{"formula": "rhombohedral CrAl2B6", "sg": "R-3m", "xc": "GGA-PBE", "remark": "doubtful", "density of states within about 0.2 eV of the Fermi level [states/eV per atom]": 0.081}